Computed values

| Crystal | Space group | Functional | Calculated band gap [eV] |
|---|---|---|---|
| RbTlLiMnH6 | P3m1 | HSE06 | 2.08 |